Fm-3m HfN(100) on Fm-3m Co(110), fit 3 by r2SCAN+rVV10 -> work of separation W_sep 2.87 J/m², shortest distance across the interface 2.06 angstrom, Φ(HfN) − Φ(Co) -2.42 eV